Calculated properties

According to MS-PBEl, LaFeSi3 (I4mm, No. 107) has a formation energy from the elements of -0.47 eV per atom.

At the DFT-PBEsol level, Ta2MoRe (Fm-3m, No. 225) shows a formation energy from the elements of -0.33 eV per atom.

According to PET-OMat-S (machine-learned potential), ScInAl2N4 (P3m1, No. 156) has a formation energy from the elements of -1.04 eV per atom.

According to RPA@r²SCAN, ScC2 (C2/m, No. 12) (remark: doubtful: it includes the strain energy of another functional's geometry) has a formation energy from the elements of -0.31 eV per atom.

According to DFT (LDA), TaCo2B (P21/c) (remark: doubtful: it includes the strain energy of another functional's geometry) has a formation energy from the elements of -0.58 eV per atom.

According to DFT-HSE06, BaZrN2 (R-3m, No. 166) has a formation energy from the elements of -1.18 eV per atom.

At the DFT-PBEsol level, Y4SnSbS2 (P2/m, No. 10) shows a formation energy from the elements of -1.52 eV per atom.

According to vdW-DF2, Nb3S2 (I4/mmm, No. 139) has a formation energy from the elements of -0.77 eV per atom.

At the DFT (LDA) level, 1T-NbSe2 (P-3m1) shows a formation energy from the elements of -0.88 eV per atom.

According to DFT-PBEsol, NaH3NBr (P2_1, No. 4) has a formation energy from the elements of -0.82 eV per atom.

At the PET-OMat-S (machine-learned potential) level, AlNb4Mo5 (P4/mmm, No. 123) shows a formation energy from the elements of -0.07 eV per atom.

According to DFT-r2SCAN, Pb3Zn2CdS3Se3 (Cm) has a formation energy from the elements of -0.63 eV per atom.